the gas-phase reaction SiH3(hmds) → SiH3 + hmds, hmds: bis(trimethylsilyl)amido
functional: PBE0-D3(BJ)
remark: not checked against measurements
bond dissociation enthalpy at 298 K: 430.7 kJ/mol
reaction entropy at 298 K and 1 bar: 189 J/(mol K)

underdense amorphous InGaZnO4 of density 5.24 g/cm³, In atom (bonded to 6 O; 3.59 Å from the defect) at an O vacancy (charge 0; the missing O was bonded to 2 In and 1 Ga; nearest metals In at 1.7 Å, In at 1.8 Å, Ga at 2.2 Å, Ga at 2.9 Å and In at 3.4 Å)
functional: HSE06 on r2SCAN geometries
remark: such values missed their lab check, which had only other elements; a learned potential made the glass; the sign means little, as η is near 1
quadrupole coupling C_Q of ¹¹⁵In: 244 MHz

diffusion of the Si vacancy along the coincidence interface of C54 TiSi2(001) with Ru(0001), matched at 1:3 surface cells, rotated by 29.9°, Ru strained by 2% and 1.4%, with a the shortest axis and c the longest
functional: RPBE
remark: the same calculation in r2SCAN missed its lab check; an idealized interface
migration barrier (along [110]): 0.44 eV
migration barrier (in the plane, perpendicular to [110]): 0.44 eV
migration barrier in the easiest direction minus the bulk's: 0.03 eV
migration barrier in the easiest direction minus the bulk's, plus the segregation energy: -0.48 eV

clean W(110) vs. a-Si3N4 bearing 4.3 NH2/nm² and 4.3 NH/nm², initial uptake of tetrakis(tert-butoxo)hafnium after the inhibitor butanal (100 Pa; a full layer wherever it stays), P_prec = 10 Pa
functional: transition-state theory on rev-vdW-DF2//r2SCAN+rVV10 (no better than guessing on published processes)
remark: this method missed its lab check on sticking probabilities; first steps on ideal surfaces, not a film's selectivity; one patch of a glass that a learned potential made; the slab has a lower form; this approach missed its lab check on selectivity; uptake on W(110) may be too high
log10 of the uptake rate on W(110) over that on Si3N4 (150 °C): -30.6
log10 of the uptake rate on W(110) over that on Si3N4 (250 °C): -24.9
log10 of the uptake rate on W(110) over that on Si3N4 (350 °C): -20.9

wurtzite AlN with Be on 16.7% of the cation sites and Zr on 16.7% of the cation sites, stress-free, one quasi-random Al32Be8Zr8N48 cell, single domain
functional: DFT (PBEsol)
remark: the same calculation in r2SCAN+rVV10 missed its lab check
piezoelectric constant d33: 15.7 pm/V
piezoelectric constant d31: -5.8 pm/V
piezoelectric constant d15: -2.1 pm/V
piezoelectric constant d33,f of a clamped film (along c): 9.71 pm/V

fluorinated α-Al2O3(0001) with 15.3 F/nm², reaction Al* + F* + HCl(g) → AlCl* + HF(g) at a top Al atom (originally bonded to 3 O and 3 F), cell area 1.37 nm²
functional: RPBE//r2SCAN+rVV10
remark: not checked against measurements
reaction energy of the ligand's uptake: 1.30 eV

t-Hf0.5Zr0.5O2:La (P42/nmc) with 12.5% La on the cation sublattice and 3.12% charge-compensating V_O on the O sublattice, epitaxial constraint: polar phase (111), biaxial strain +2%, orientation of lowest energy for this phase, 1 SQS, Hf14Zr14La4O62
functional: r2SCAN meta-GGA
remark: the same calculation in r2SCAN+rVV10 missed its lab check; the tetragonal cell is distorted, and is tetragonal only on average
mean static permittivity (at fixed strain): 48.6
static permittivity normal to the film (at fixed strain, with its fourfold axis at about 55° to the film's normal): 41.3
lowest principal static permittivity (at fixed strain): 29.3
middle principal static permittivity (at fixed strain): 42.2
highest principal static permittivity (at fixed strain): 74.2

aqueous-phase scission of the silicon–oxygen bond in Si(OH)3-OSi(OSiH3)3 (a molecular model for SiO2) by HF, 3 additional explicit water molecules, 1 M etchant, associative mechanism
functional: ωB97M-V/SMD//B3LYP-D4
remark: this method missed its lab check
electronic energy of the product complex relative to the separated reactants: -49.6 kJ/mol

methanol adsorbed on clean Co(0001), molecular adsorption, coverage 1.19 nm⁻²
functional: r2SCAN+rVV10
deformation energy of the surface: 0.08 eV
deformation energy of the adsorbate: 0.01 eV
interaction energy of the deformed adsorbate and surface: -0.79 eV
nonlocal dispersion term of the adsorption energy: -0.22 eV
zero-point energy change on adsorption: 0.04 eV
highest harmonic wavenumber of the adsorbate: 3715 cm-1

the gas-phase reaction HfCp2Cl2 → HfCp2Cl + Cl
functional: RPBE//PBE0-D3(BJ)
remark: not checked against measurements
reaction enthalpy at 298 K: 403.7 kJ/mol

Fe on W's site beside a vacancy of Se in free-standing monolayer 2H-WSe2
functional: HSE06 hybrid DFT
remark: may be a broken-symmetry spin state; such sites, shapes and spins missed their lab check
net spin moment (charge +1): 1 μB
net spin moment (charge 0): 2 μB

amorphous HfO2 on amorphous SiO2, mean line of the regular O atoms inside the amorphous SiO2 in a stack
functional: r2SCAN ΔSCF on HSE06 geometries
remark: one small model of the interface; includes this model's interface dipole
core-level O 1s binding-energy shift (relative to the mean line inside the amorphous HfO2): 1.81 eV